PET-OMat-S (machine-learned potential) gives Li2FeNiO4 (space group I-4m2) a Hill shear modulus of 71.28 GPa, an E_VRH of 177.8 GPa, an elastic stiffness constant C11 of 221.4 GPa, an elastic stiffness constant C12 of 80.20 GPa, an elastic stiffness constant C13 of 87.23 GPa and an elastic stiffness constant C33 of 133.4 GPa.
SevenNet-0 (machine-learned potential) gives Al3N2P (space group P3m1) a Hill shear modulus of 50.91 GPa, an E_VRH of 134.7 GPa, an elastic stiffness constant C11 of 182.5 GPa, an elastic stiffness constant C12 of 66.65 GPa, an elastic stiffness constant C13 of 96.01 GPa and an elastic stiffness constant C33 of 304.3 GPa.
PET-OMat-S+D3(BJ) (machine-learned potential) predicts that BiSbTe3 (space group #10) has a Hill shear modulus of 16.44 GPa, an E_VRH of 42.82 GPa, a highest Γ-point phonon frequency of the simulation cell of 153.3 cm⁻¹, a VRH Poisson's ratio of 0.302, a longitudinal sound velocity vl (polycrystalline) of 2.842 km s⁻¹ and a polycrystalline transverse sound velocity of 1.513 km s⁻¹.
PET-OMat-S (machine-learned potential) gives Y2Sc2AlInN6 (space group #8) a Hill shear modulus of 104.3 GPa, an E_VRH of 253.9 GPa, a highest Γ-point phonon frequency of the simulation cell of 627.4 cm⁻¹, an enthalpy of mixing ΔH_mix from the C2/m end members Y2Sc3InN6 and Y2Al3InN6 of 37.06 meV atom⁻¹, a VRH Poisson's ratio of 0.218 and a longitudinal sound velocity vl (polycrystalline) of 7.259 km s⁻¹.